Calculated properties

Crystal  Method  Remark  Thermochemical threshold at 0 K [eV]
gas-phase dissociative electron attachment e⁻ + MoCpCl → MoCl⁻ + Cp  r2SCAN-D4//ωB97X-D3(BJ)  not checked against measurements; a ground state's spin is unsure  2.42